DFT results

[rMS-RPBEl] C2HfTaV [R3m, no. 160], neutral Ta_Hf, simulation box of 35 atoms: density of states within about 0.4 eV of the Fermi level = 0.376 states/eV per atom
[DFT (r2SCAN)] GeMnZr [I4/mmm, no. 139]: energy of formation = -0.67 eV/atom
[PET-OMAD-S+D3(BJ) (machine-learned potential)] Pd2S3 [Pmmn, no. 59], neutral V_Pd, palladium-rich, 30 atoms/cell: defect formation energy = 1.71 eV
[vdW-DF3-opt1] CaGe3 [I4/mmm] (remark: doubtful): density of states within about 0.4 eV of the Fermi level = 0.416 states/eV per atom
[DFT (r2SCAN)] AgLaSb [P6_3/mmc, no. 194], Ge_Sb, 1/12 substitution: theoretical gap between filled and empty levels = 0.000 eV
[DFT (PBEsol)] MnNi2Sc3 [P4/mmm, no. 123]: elastic constant C13 = 77.82 GPa, elastic constant C33 = 135.3 GPa, elastic constant C44 = 56.64 GPa, largest spin moment on one atom = 1.977 μB, Poisson's ratio (Hill average) = 0.295, longitudinal speed of sound in a polycrystal = 5.537 km/s
[HISS] Ga2OSc4, (100) film, ≈8-Å-thick layer with the outermost Sc substituted by Lu, indices in the ordered crystal's lattice basis: work function = 3.24 eV
[TM] MgNiTi [P4/nmm, no. 129], (100) surface plane, 6.0 Å slab (remark: doubtful: it includes the strain energy of another functional's geometry): surface energy = 1.99 J/m2